Calculated properties

Q: What does r2SCAN meta-GGA give for orthorhombic ordered MnAl1.5Ga1.5 (No. 21) (-2.4% biaxial strain parallel to (001))?
A: The magnetic moment per atom is 0.49 Bohr magnetons per atom.

Q: What does BEEF-vdW give for trigonal RuI3 (No. 162)?
A: The magnetic moment per atom is 0.25 Bohr magnetons per atom.

Q: What does DFT (PBEsol) give for Hf2Pt2Co2ZnGa (P-4m2) (+2.25% uniaxial strain along [110], other dimensions held)?
A: The magnetic moment per atom is 0.27 Bohr magnetons per atom.

Task: estimate the DFT (PBEsol) result for FeTiO3 (Pnma) (on the lattice of CdTiO3).
Answer: magnetic moment per atom 0.80 Bohr magnetons per atom

Task: estimate the optB86b-vdW result for NpGa3 (P4/mmm) (+1.5% uniaxial strain along [110]) (remark: not the ground state).
Answer: magnetic moment per atom 0.00 Bohr magnetons per atom

Q: What does DFT (PBEsol) give for orthorhombic Ni5Co4Fe3 (No. 25)?
A: The magnetic moment per atom is 1.44 Bohr magnetons per atom.

Task: estimate the r2SCAN meta-GGA result for rhombohedral CoRhZr2 (No. 166).
Answer: magnetic moment per atom 0.00 Bohr magnetons per atom

Q: What does HSE06 hybrid DFT give for RuCo2GeSi2 (Amm2)?
A: The magnetic moment per atom is 0.32 Bohr magnetons per atom.